First-principles data

Li2RhCu (Pmmm), wavelength: 633, thickness: 10; r2SCAN; chroma C* 4; share of sunlight that a flat surface absorbs 38 %; transmittance of daylight through a film 10 nm thick 31 %; width of the hyperbolic range of photon energy 0.34 eV; contrast of the reflectance between polarisations at 633 nm 22 points
KSn2SbTe (R3m); r2SCAN+rVV10; density 5.19 g/cm³; energy above competing phases 35 meV/atom; cohesive energy 3.06 eV/atom
hexagonal LiBa4Nb3O12 (P63mc, #186); r2SCAN+rVV10; density 6.18 g/cm³; energy above competing phases -41 meV/atom; cohesive energy 6.47 eV/atom
trigonal Sr2Ga3SnH3 (P3m1, #156); r2SCAN+rVV10; volume 18.2 Å³ per atom